First-principles data

We ran DFT (LDA) on P substituting for O (next to 2 Bi) in Bi6MoO12 (R-3) (1 in 24) (remark: doubtful: it includes the strain energy of another functional's geometry) and found that its energy of substitution is 6.49 eV.
We ran DFT-r2SCAN on a W dopant on a Nb site (site 3 of 5) in ordered NbAs0.5P0.5 (C2, #5) (on 1 of 16 sublattice sites) and found that its energy of substitution is 1.53 eV.